Simulation summary

Q: What does PBE+U give for Be$_7$EuAu$_3$ [R-3c]?
A: The lattice constant a is 7.298 Å and the lattice constant c is 20.80 Å.

Q: What does r2SCAN meta-GGA give for Ge$_6$SeTe$_5$ [Cm] (ε$_{biax}$ = +1% in the (001) plane)?
A: The lattice constant a is 7.815 Å, the lattice constant b is 4.192 Å, the lattice constant c is 20.24 Å, the density is 5.779 g/cm³, the mean distance to the nearest neighbour is 2.751 Å and the shortest distance from Ge to its first shell of neighbours is 2.583 Å.

Task: estimate the DFT (PBEsol) result for Cu$_4$Cl$_3$Br [P3m1] (uniaxially strained by +1.2% along [1-100]).
Answer: lattice constant a 3.797 Å, lattice constant c 12.49 Å, density 4.732 g/cm³, mean distance to the nearest neighbour 2.296 Å, shortest distance from Cu to its first shell of neighbours 2.248 Å and longest distance from Cu to its first shell of neighbours 2.416 Å

Task: estimate the PBE+D3(BJ) result for W3MoSe8 [P-6m2].
Answer: lattice constant a 3.280 Å, lattice constant c 25.55 Å, density 8.925 g/cm³, mean distance to the nearest neighbour 2.534 Å, shortest distance from W to its first shell of neighbours 2.536 Å and longest distance from W to its first shell of neighbours 2.536 Å